Computed values

Calculations on rhombohedral MgSnTe₂ (space group R3̄m) with PBEsol yield a density of states within about 0.2 eV of the Fermi level of 0.027 states/eV per atom.

With AM05, we obtain for NbRu3 (space group I4/mmm) (on the lattice of NbAl3) a density of states within about 0.2 eV of the Fermi level of 1.285 states/eV per atom and a mean Fermi velocity of 3.728 10⁵ m/s.

With AM05, we obtain for full-Heusler HfCo₂Ga (-2% axial strain in the [111] direction) a density of states within about 0.2 eV of the Fermi level of 0.547 states/eV per atom, a mean Fermi velocity of 3.113 10⁵ m/s, a spin polarisation near the Fermi level of 36.03 %, a largest spin moment on one atom of 0.504 μB, an energy relative to the unstrained cell of 4.697 meV/atom and a uniaxial stress, positive in tension of -5.875 GPa.

With r2SCAN+rVV10, we obtain for rhombohedral SnBi₃ (space group R3̄m) a density of states within about 0.2 eV of the Fermi level of 0.485 states/eV per atom.